Calculated properties

1. Hf2NbTi3C6 (#12), -3.6% (001) biaxial strain, out-of-plane dimension fixed: DFT-PBEsol average DOS within approximately ±0.4 eV of the Fermi level 0.208 states/eV per atom
2. VNbO4 (#119), spin-polarized, FM: MS2 average DOS within approximately ±0.4 eV of the Fermi level 0.220 states/eV per atom, spin polarization near the Fermi level 80.62 %, largest atomic spin magnetic moment 1.759 μ_B
3. TiTaNbC3 (#164), ordering with P-3m1 symmetry, 0% of pairs unlike: optB88-vdW average DOS within approximately ±0.4 eV of the Fermi level 0.316 states/eV per atom, configurational energy relative to the ordered P-3m1 structure containing 33% unlike pairs 10.10 meV/atom
4. RuCo3Si8 (#166), P = 7.5 GPa: DFT-PBE average DOS within approximately ±0.4 eV of the Fermi level 0.340 states/eV per atom
5. Hf3ZrTi4Si8 (Pm): DFT-PBEsol (remark: doubtful: the average over energy may be far from the value at the Fermi level itself, and can even change the other way) average DOS within approximately ±0.4 eV of the Fermi level 0.364 states/eV per atom
6. W3C (#62), -2.4% (010) biaxial strain, out-of-plane dimension fixed: LAK average DOS within approximately ±0.4 eV of the Fermi level 0.352 states/eV per atom
7. WTi2VO8 (#6): DFT-r2SCAN average DOS within approximately ±0.4 eV of the Fermi level 0.256 states/eV per atom, spin polarization near the Fermi level 54.81 %, largest atomic spin magnetic moment 1.312 μ_B
8. Sb7GaAs8 (#6): PBE+D4 average DOS within approximately ±0.4 eV of the Fermi level 0.275 states/eV per atom
9. Hf4Se5Te3 (#8), ordering with Cm symmetry, 46% of pairs unlike: optB88-vdW average DOS within approximately ±0.4 eV of the Fermi level 0.161 states/eV per atom
10. Nb2MoVS8 (#6): DFT-PBEsol average DOS within approximately ±0.4 eV of the Fermi level 0.655 states/eV per atom
11. In3Al3N4As2 (#156), (0001)-plane biaxial strain: -0.75%: DFT-r2SCAN average DOS within approximately ±0.4 eV of the Fermi level 0.057 states/eV per atom, strain-induced change in total energy 1.501 meV/atom, half-trace of the in-plane stress tensor (compression negative) -1.683 GPa
12. C14 ZrMn2: DFT (LDA) average DOS within approximately ±0.4 eV of the Fermi level 1.344 states/eV per atom